DFT results

PBE0-D3(BJ) gives gaseous [Ga(OMe)3]2 a shortest Ga–O bond distance between the central atom and a ligand of 1.777 Å, a longest center-to-ligand Ga-O distance of 1.924 Å, a q_IAO of the central Ga of 1.23 e, a Bader partial charge on the Ga centre of 1.95 e and a r(M···M) between the two central atoms of 2.919 Å.
r2SCAN predicts that Ga2O3 [#12] (β-Ga2O3 structure, b < c < a, β = 104°, (100)[00-1] shear, other stress components relaxed) has a shortest interatomic distance d(Ga–O) at the highest stress for pairs that were neighbours before straining of 1.82 Å and a d_max(Ga–O) at peak stress over pairs that are neighbors at zero strain of 2.19 Å.
PBE0-D3(BJ) gives gaseous Ga(acac)3 (acac: acetylacetonato) a shortest Ga–O bond distance between the central atom and a ligand of 1.957 Å, a longest center-to-ligand Ga-O distance of 1.960 Å, a q_IAO of the central Ga of 1.18 e and a Bader partial charge on the Ga centre of 2.09 e.
PBE0-D3(BJ) predicts that gaseous [Ga(OtBu)]2 has a shortest Ga–O bond distance between the central atom and a ligand of 2.015 Å, a longest center-to-ligand Ga-O distance of 2.035 Å, a q_IAO of the central Ga of 0.35 e, a Bader partial charge on the Ga centre of 0.71 e and a r(M···M) between the two central atoms of 3.210 Å.
ωB97X-D3(BJ) predicts that gaseous Ga(O2CH)3⁻ (doublet, rearranged, anion of: tris(formato)gallium) has a minimum interatomic separation between Ga and O of 1.929 Å.